Calculated properties

amorphous SiO₂ with 4.1 F/nm², etch step (*O)2SiF2 + Cl2(g) → (*O)SiClF2 + *OCl (Cl2 breaking the Si-O back bond), at a site where one Si atom starts bonded to F at 1.56, F at 1.58, O at 1.60, O at 1.61 Å, 1.45 nm² cell by r2SCAN+rVV10 (remark: not checked against measurements; one patch of a glass that a learned potential made; one site of one small amorphous model; the surface is metastable, as it has a lower form) -> ΔE_ads before reaction (negative if bound) -0.37 eV, reaction energy referenced to the separated reactants 1.38 eV, ΔE (separated reactants → product, best site) 1.21 eV